## Sc2Co3Si5 [#15]
DFT (PBE) results
heat of formation: -0.74 eV atom⁻¹

## BaCaNb2O6 [Fm-3m]
DFT (PBEsol) results
heat of formation: -2.89 eV atom⁻¹